Simulation summary

## rhombohedral Cr1 Ge1 Mn2 S6 (space group R3), uniaxial strain ε = +3% along [0001]
optB88-vdW results
electronic DOS in a window of about ±0.2 eV centered on the Fermi energy: 0.485 states/eV per atom
spin polarization around the Fermi energy: -86.42 %
highest spin magnetic moment among all atomic sites: 2.554 Bohr magnetons